Calculated properties

| Crystal | Symmetry | Case | Functional | Result |
|---|---|---|---|---|
| InAl2P2As | P3m1 | - | PET-OMat-S (machine-learned potential) | average volume per atom 23.5 A^3/atom |
| Sc2GaN3 | #71 | +1.2% uniaxial strain along [100] | PET-OMat-S (machine-learned potential) | softest optical mode frequency at q = 0 (negative if unstable) 85.67 cm⁻¹ |
| zircon-type ScPO4 | I41/amd | +1% biaxial strain in the (001) plane | rSCAN | directionally averaged hole effective mass (harmonic mean) 2.436 m_e |
| Cu6SeS5 | Cm | -1.6% biaxial strain in the (010) plane | r²SCAN | maximum first-shell Se–neighbour separation r_max 2.355 Å; ε⊥ (normal to the (010) plane) 1.487 % |